At the rev-vdW-DF2 level, a layer of atomic O on the Rh(111) surface (O coverage of 10.6 atoms/nm²) (remark: this method missed its lab check on pure metals) shows a mean adsorption energy per O atom (O taken from gaseous H2O minus H2, negative if exothermic) of 0.65 eV. At the RPBE on rescaled rev-vdW-DF2 geometries level, a layer of atomic O on the Al/Ni-terminated NiAl(110) surface (5.7 O atoms/nm²) (remark: the same calculation in rev-vdW-DF2 missed its lab check on pure metals; metastable, as a structure with another adatom moved lies lower) shows a mean adsorption energy per O atom (O taken from gaseous H2O minus H2, negative if exothermic) of -0.68 eV. At the RPBE on rescaled rev-vdW-DF2 geometries level, a layer of atomic O on the Ni/Si-terminated NiSi(111) surface (axes b < a < c, 5.2 O atoms/nm²) (remark: the same calculation in rev-vdW-DF2 missed its lab check on pure metals; the layer reconstructs the surface, and other reconstructions may be lower) shows a mean adsorption energy per O atom (O taken from gaseous H2O minus H2, negative if exothermic) of -0.79 eV. According to r2SCAN+rVV10 on rescaled rev-vdW-DF2 geometries, a layer of atomic O on the Si-terminated Mo3Si(110) surface (4.4 O atoms/nm²) (remark: the same calculation in rev-vdW-DF2 missed its lab check on pure metals) has a mean adsorption energy per O atom (O taken from gaseous H2O minus H2, negative if exothermic) of -0.83 eV. At the r2SCAN+rVV10 on rescaled rev-vdW-DF2 geometries level, a layer of atomic O on the Ir(111) surface (10.3 O atoms/nm²) (remark: the same calculation in rev-vdW-DF2 missed its lab check on pure metals) shows a mean adsorption energy per O atom (O taken from gaseous H2O minus H2, negative if exothermic) of 0.86 eV. At the rev-vdW-DF2 level, a layer of atomic O on the Ru/Si-terminated CsCl-type RuSi(110) surface (O coverage of 5.5 atoms/nm²) (remark: this method missed its lab check on pure metals; the layer reconstructs the surface, and other reconstructions may be lower) shows a mean adsorption energy per O atom (O taken from gaseous H2O minus H2, negative if exothermic) of -0.33 eV. At the r2SCAN+rVV10 on rescaled rev-vdW-DF2 geometries level, a layer of atomic O on the Cu(111) surface (5.9 O atoms/nm²) (remark: the same calculation in rev-vdW-DF2 missed its lab check on pure metals) shows a mean adsorption energy per O atom (O taken from gaseous H2O minus H2, negative if exothermic) of 0.66 eV. According to RPBE on rescaled rev-vdW-DF2 geometries, a layer of atomic O on the Si-terminated CoSi2(111) surface (10.1 O atoms/nm²) (remark: the same calculation in rev-vdW-DF2 missed its lab check on pure metals; the thin clean slab is slightly more stable with its upper planes slid; the layer reconstructs the surface, and other reconstructions may be lower; metastable, as a structure with a displaced host atom lies lower) has a mean adsorption energy per O atom (O taken from gaseous H2O minus H2, negative if exothermic) of -0.35 eV. At the BEEF-vdW on rescaled rev-vdW-DF2 geometries level, a layer of atomic O on the Si-terminated PtSi(011) surface (axes b < a < c, 10.1 O atoms/nm²) (remark: the same calculation in rev-vdW-DF2 missed its lab check on pure metals; metastable, as a structure with a displaced host atom lies over 1 eV lower) shows a mean adsorption energy per O atom (O taken from gaseous H2O minus H2, negative if exothermic) of 0.26 eV. According to r2SCAN+rVV10 on rescaled rev-vdW-DF2 geometries, a layer of atomic O on the Al/Sc-terminated Al3Sc(111) surface (4.6 O atoms/nm²) (remark: the same calculation in rev-vdW-DF2 missed its lab check on pure metals) has a mean adsorption energy per O atom (O taken from gaseous H2O minus H2, negative if exothermic) of -2.45 eV. According to RPBE on rescaled rev-vdW-DF2 geometries, a layer of atomic O on the Si-terminated C54-TiSi2(111) surface (axes a < b < c, 10.3 O atoms/nm²) (remark: the same calculation in rev-vdW-DF2 missed its lab check on pure metals; the clean surface is partly reconstructed; metastable, as a structure with one of the layer's atoms under the surface lies lower) has a mean adsorption energy per O atom (O taken from gaseous H2O minus H2, negative if exothermic) of -0.88 eV. According to rev-vdW-DF2, a layer of atomic O on the Al-terminated Al3Ti(110) surface (O coverage of 5.7 atoms/nm²) (remark: this method missed its lab check on pure metals; metastable, as a structure with another adatom moved lies lower) has a mean adsorption energy per O atom (O taken from gaseous H2O minus H2, negative if exothermic) of -1.85 eV.